Within DFT (r2SCAN), Cu10Te4S13 (space group Cm) is found to have an E above hull of 19 meV per atom, an E_coh of 3.40 eV per atom, a mass density of 4.76 g cm⁻³ and an E_form (SOC) of -0.194 eV per atom.
Rb2B2P2S9 (space group Pmn21) was studied in r2SCAN + SOC, where its valence-band spin splitting equals 0.00 meV, its spin-splitting parameter α of the valence band equals 0.12 eV Å and its conduction-band spin splitting equals 0.00 meV.
PtAgAu (space group P3m1) was studied in DFT (r2SCAN), where its N(EF) with SOC equals 0.38 per eV per atom.
Within r2SCAN+U, InMoO4 (space group P21/c) is found to have a Mo quadrupolar coupling magnitude of 2.02 MHz and a position of the highest-frequency peak in the molybdenum NQR spectrum of 0.601 MHz.